Simulation summary

PBEsol + dilute-defect thermodynamics run on nickel monosilicide (NiSi) (Pnma, orthorhombic), Ni_{i} defect (remark: not checked against measurements) finished: effective defect formation energy in the stoichiometric compound at low temperature = 1.35 eV
PBEsol + dilute-defect thermodynamics run on pentamolybdenum trisilicide (Mo5Si3) (I4/mcm, tetragonal), Si_{Mo} defect, Wyckoff position 4b (Mo) (remark: not checked against measurements) finished: effective defect formation energy in the stoichiometric compound at low temperature = 1.48 eV
r2SCAN + dilute-defect thermodynamics run on tantalum trialuminide (Al3Ta) (I4/mmm, tetragonal), V_{Al} defect, Al 4d site, D0_22 structure (remark: not checked against measurements) finished: effective defect formation energy in the stoichiometric compound at low temperature = 2.12 eV
PBEsol + dilute-defect thermodynamics run on PtAl (P213), Pt vacancy (remark: not checked against measurements) finished: effective defect formation energy in the stoichiometric compound at low temperature = 1.56 eV
r2SCAN + dilute-defect thermodynamics run on pentatitanium trisilicide (Ti5Si3) (P63/mcm, hexagonal), Si_{Ti} defect, Ti site, Wyckoff position 6g (remark: not checked against measurements) finished: effective defect formation energy in the stoichiometric compound at low temperature = 4.33 eV
PBEsol + dilute-defect thermodynamics run on intermetallic Ni5Al3 (Cmmm, orthorhombic), V_{Ni} defect, Ni 4e site, a < b (remark: not checked against measurements) finished: effective defect formation energy in the stoichiometric compound at low temperature = 1.19 eV
PBEsol + dilute-defect thermodynamics run on Cu3Al (Pmmn), interstitial Cu, with the a axis shorter than b (remark: not checked against measurements; a host atom left its site as it relaxed) finished: effective defect formation energy in the stoichiometric compound at low temperature = 3.39 eV
PBEsol + dilute-defect thermodynamics run on diplatinum silicide (Pt2Si) (I4/mmm, tetragonal), Si_{Pt} defect (remark: not checked against measurements) finished: effective defect formation energy in the stoichiometric compound at low temperature = 2.73 eV
RPBE + dilute-defect thermodynamics run on CoSi2 (Fm-3m), Co vacancy (remark: not checked against measurements) finished: effective defect formation energy in the stoichiometric compound at low temperature = 0.83 eV
RPBE + dilute-defect thermodynamics run on W5Si3 (I4/mcm), W vacancy, the 4b W site (remark: not checked against measurements) finished: effective defect formation energy in the stoichiometric compound at low temperature = 0.38 eV
r2SCAN + dilute-defect thermodynamics run on yttrium monosilicide (YSi) (Cmcm, orthorhombic), Si_{i} defect (remark: not checked against measurements) finished: effective defect formation energy in the stoichiometric compound at low temperature = 3.22 eV
RPBE + dilute-defect thermodynamics run on rhodium silicide (Rh2Si) (Pnma, orthorhombic), V_{Si} defect (remark: not checked against measurements) finished: effective defect formation energy in the stoichiometric compound at low temperature = 1.42 eV
PBEsol + dilute-defect thermodynamics run on Al3Zr (Pm-3m), Al vacancy (remark: not checked against measurements) finished: effective defect formation energy in the stoichiometric compound at low temperature = 0.67 eV
PBEsol + dilute-defect thermodynamics run on Mo3Si (Pm-3n), interstitial Mo, having pushed one Si off its site (remark: not checked against measurements) finished: effective defect formation energy in the stoichiometric compound at low temperature = 7.90 eV
PBEsol + dilute-defect thermodynamics run on intermetallic Al3Hf (I4/mmm, tetragonal), Hf_{i} defect, displacing one aluminum atom from its site, D022-type lattice (remark: not checked against measurements; may not be converged with the cell's size) finished: effective defect formation energy in the stoichiometric compound at low temperature = 2.20 eV
r2SCAN + dilute-defect thermodynamics run on hafnium monosilicide (HfSi) (Pnma, orthorhombic), Hf_{i} defect, one host Si atom pushed out of its lattice position (remark: not checked against measurements) finished: effective defect formation energy in the stoichiometric compound at low temperature = 8.15 eV
RPBE + dilute-defect thermodynamics run on LuSi (Cmcm), Lu vacancy (remark: not checked against measurements) finished: effective defect formation energy in the stoichiometric compound at low temperature = 1.85 eV
r2SCAN + dilute-defect thermodynamics run on intermetallic Al2Y (Fd-3m, cubic), Al_{i} defect (remark: not checked against measurements; a host atom left its site as it relaxed) finished: effective defect formation energy in the stoichiometric compound at low temperature = 3.88 eV
PBEsol + dilute-defect thermodynamics run on zirconium monosilicide (ZrSi) (Cmcm, orthorhombic), V_{Zr} defect (remark: not checked against measurements) finished: effective defect formation energy in the stoichiometric compound at low temperature = 2.43 eV
RPBE + dilute-defect thermodynamics run on intermetallic Al8Mo3 (C2/m, monoclinic), Al_{i} defect, unit cell angle β = 101° (remark: not checked against measurements; a host atom left its site as it relaxed; may not be converged with the cell's size) finished: effective defect formation energy in the stoichiometric compound at low temperature = 3.50 eV
RPBE + dilute-defect thermodynamics run on intermetallic Al4Ca (I4/mmm, tetragonal), Al_{Ca} defect (remark: not checked against measurements) finished: effective defect formation energy in the stoichiometric compound at low temperature = 0.80 eV
r2SCAN + dilute-defect thermodynamics run on intermetallic Al2Lu (Fd-3m, cubic), V_{Al} defect (remark: not checked against measurements) finished: effective defect formation energy in the stoichiometric compound at low temperature = 1.71 eV
r2SCAN + dilute-defect thermodynamics run on palladium silicide (Pd2Si) (P-62m, hexagonal), Si_{Pd} defect, Pd site, Wyckoff position 3g (remark: not checked against measurements; the crystal distorts easily, so it may depend on the cell; may depend on the cell's size) finished: effective defect formation energy in the stoichiometric compound at low temperature = 2.03 eV
RPBE + dilute-defect thermodynamics run on intermetallic Al3Li (Pm-3m, cubic), Li_{Al} defect (remark: not checked against measurements; defects are too plentiful for the dilute model) finished: effective defect formation energy in the stoichiometric compound at low temperature = 0.23 eV